Computed values

At the r2SCAN+SOC level, the (10-10) surface of HfSnS2 (R-3m) (10.0 Å film) (remark: doubtful: it includes the strain energy of another functional's geometry) shows a surface energy of 0.91 J/m².

At the EAM (force field) level, the (110) surface plane of ordered W0.25Mo0.75 (Fm-3m, No. 225) (8.9 Å thick film) shows a surface energy of 2.29 J/m².

At the optB88-vdW level, the (100) surface plane of GaRhSr (P4/nmm, No. 129) (13.1 Å thick film) (remark: doubtful: it includes the strain energy of another functional's geometry) shows a surface energy of 1.07 J/m².

According to HISS, the (010) surface plane of GaO (Immm, No. 71) (7.9 Å thick film) (remark: doubtful: it includes the strain energy of another functional's geometry) has a surface energy of 0.54 J/m².

According to r2SCAN+D3(BJ)-ATM, the (10-11) surface of Y4Ir2Pd (R-3m) (4.1 Å film) has a surface energy of 1.37 J/m².

According to GAM, the (100) surface of SrPtGa3 (Cmcm) (6.3 Å film) (remark: doubtful: it includes the strain energy of another functional's geometry) has a surface energy of 0.71 J/m².

According to r²SCAN, the (110) surface plane of Cl6HgK2Mn (P-1, No. 2) (7.2 Å thick film) (remark: not the ground state) has a surface energy of 0.12 J/m².

At the HSE level, the (001) surface plane of Cu4InPd7 (P-1, No. 2) (19.8 Å thick film) (remark: doubtful: it includes the strain energy of another functional's geometry) shows a surface energy of 1.31 J/m².

At the r²SCAN level, the (001) surface plane of BaGe2In4 (P42/mnm, No. 136) (6.7 Å thick film) shows a surface energy of 0.43 J/m².

According to HSE12, the (11-20) surface plane of CCr2Ga (R-3m, No. 166) (5.7 Å thick film) (remark: doubtful: it includes the strain energy of another functional's geometry) has a surface energy of 1.69 J/m².

According to r2SCAN+SOC, the (001) surface plane of La3NPSb (P21/m, No. 11) (9.2 Å thick film) (remark: doubtful: it includes the strain energy of another functional's geometry) has a surface energy of 0.65 J/m².

According to EAM (force field), the (11-20) surface of Ti2Mo3 (R-3m) (8.8 Å film) has a surface energy of 1.81 J/m².